| Compound | Symmetry | Case | Theory | Remark | Result |
|---|---|---|---|---|---|
| Ir2PtNi | I-4m2 | +1.5% biaxial strain in the (001) plane | vdW-DF-cx | - | average DOS within approximately ±0.2 eV of the Fermi level 1.214 states/eV per atom; mean magnitude of the group velocity on the Fermi surface 3.304 10⁵ m/s; E_strain 8.581 meV/atom; mean biaxial stress (tension positive) 5.959 GPa |
| Zr2Ag3 | P4/nmm | - | MACE-MPA-0 (machine-learned potential) | without LO-TO splitting | top zone-centre optical mode 188 cm⁻¹ |